Li2PbSnS2Se2 [P2], -0.75% equibiaxial strain in (001)
functional: LDA
computed band gap: 1.6 eV

intermetallic Nb2Co8NiGa [P3m1]
functional: SevenNet-0 (machine-learned potential)
volume: 12 Å³ per atom

CoPtNi2Si4 [Pm]
functional: LDA
remark: doubtful: it includes the strain energy of another functional's geometry
energy of formation: -0.6 eV per atom

Sc2BiSe [R3m]
functional: PET-MAD-S 1.6 (machine-learned potential)
elastic constant C44: 46.32 GPa
Poisson's ratio (Hill average): 0.265
longitudinal speed of sound in a polycrystal: 4.201 km/s
transverse speed of sound in a polycrystal: 2.374 km/s
elastic Debye temperature: 274.4 K

intermetallic Zr2Co2Ag [P4/mbm]
functional: PBEsol
bulk modulus: 154 GPa

AlB2-type YSi2, +2% uniaxial deformation along [0001]
functional: SevenNet-l3i5 (machine-learned potential)
energy relative to the unstrained cell: 2.628 meV/atom
uniaxial stress, positive in tension: 2.174 GPa

Al3Ga3S6TeSe2 [Cm], +1% equibiaxial strain in (001)
functional: HSE06
longest distance from Te to its first shell of neighbours: 2.525 Å
strain normal to the (001) plane: -0.645 %

Zn2SnPbW2O12 [P-3], lattice fixed to that of Zn2SnGeW2O12
functional: HSE06
computed smallest direct gap: 3.363 eV

intermetallic Ta5Rh [Cmmm]
functional: HSE06
remark: without LO-TO splitting
top optical phonon: 195 cm⁻¹

intermetallic Sc3CoAu2 [P4/mmm]
functional: MACE-MPA-0 (machine-learned potential)
shear modulus (Hill average): 38.78 GPa
Young's modulus (Hill average): 102.1 GPa
elastic constant C11: 146.1 GPa
elastic constant C12: 59.71 GPa
elastic constant C13: 74.58 GPa
elastic constant C33: 123.6 GPa

ordered Ba0.75Ca0.25S [P4/mmm]
functional: PET-OMat-S (machine-learned potential)
remark: without LO-TO splitting
top optical phonon: 277 cm⁻¹

lead gold zinc phosphide Pb3Au2Zn2P4 [P-3m1], shear strain of +3.6% between the [11-20] and [0001] directions
functional: PBEsol
reflectance at 589 nm: 56.11 %
refractive index at 589 nm: 4.359
extinction coefficient at 589 nm: 3.318
refractive index at 193 nm: 1.030
extinction coefficient at 193 nm: 2.084

manganese beryllium zinc sulfide MnBeZn2S4 [I-42m]
functional: PET-OMat-S (machine-learned potential)
energy of formation: -0.8 eV per atom

niobium chromium copper boride Nb4CrCuB4 [P4/m]
functional: r2SCAN
volume: 11 Å³ per atom

intermetallic YPd [Cmcm]
functional: WC
density of states within about 0.2 eV of the Fermi level: 0.691 states/eV per atom
mean Fermi velocity: 4.624 10⁵ m/s

GeInGaTe4, 2D sheet
functional: r2SCAN
energy of formation: -0.2 eV per atom

MgCN2 [R-3m], -1% uniaxial strain along [0001]
functional: evGW0@r2SCAN
computed band gap: 6.7 eV

copper molybdenum iodide Cu2MoI6 [R-3]
functional: rev-vdW-DF2
density of states within about 0.2 eV of the Fermi level: 0.551 states/eV per atom
spin polarisation near the Fermi level: 91.79 %
largest spin moment on one atom: 1.765 μB

VW3S4Se4 [Imm2]
functional: HSE06+D3(BJ)
energy of formation: -0.8 eV per atom

HgAl8 [I4/mmm]
functional: rSCAN
remark: doubtful
density of states within about 0.2 eV of the Fermi level: 0.298 states/eV per atom

Mn2Pb3Se3Te2 [R-3m]
functional: PBEsol
density of states within about 0.2 eV of the Fermi level: 0.103 states/eV per atom
spin polarisation near the Fermi level: -38.27 %
largest spin moment on one atom: 4.318 μB

intermetallic Nb3Ni4 [I4/mmm]
functional: MACE-MPA-0 (machine-learned potential)
remark: without LO-TO splitting
top optical phonon: 204 cm⁻¹

AlSeF [C2/m]
functional: rev-vdW-DF2
volume: 19 Å³ per atom

Co2Pd2Ni3 [C2/m]
functional: v2-sregTM
net moment: 0.9 μB per atom

strontium oxide SrO2 [I4/mmm], 3 GPa
functional: HSE06
change in volume: -3.379 %

InGa2BAs4 [P-4m2]
functional: r2SCAN
energy of formation: -0.2 eV per atom

4H-ZnS [P6_3mc], +1% equibiaxial strain in (11-20)
functional: LDA
computed smallest direct gap: 1.742 eV
observed: unstrained ZnS (4H, P63mc): band gap = 3.85 eV

U2O2Cl5 [Cmmm]
functional: MACE-MPA-0 (machine-learned potential)
energy of formation: -2.4 eV per atom
observed: U2O2Cl5 (phase not stated): formation enthalpy = -2197.4 kJ/mol (single crystal, 298.15 K, solution calorimetry)

CuCPS [R3m]
functional: r2SCAN
volume: 20 Å³ per atom

scandium gallium bromide ScGaBr6 [Fm-3m]
functional: HSE06
computed smallest direct gap: 1.551 eV

Mn2Ag2AsS6 [C2/m], ordered, space group C2/m, 56% unlike pairs
functional: PBEsol
density: 4.788 g/cm³
mean distance to the nearest neighbour: 2.326 Å
lattice constant a: 13.82 Å
lattice constant b: 10.24 Å
lattice constant c: 5.851 Å
β of the conventional cell: 96.25 °

scandium tin telluride Sc5SnTe4 [I4/m]
functional: PET-OMat-S (machine-learned potential)
volume: 26 Å³ per atom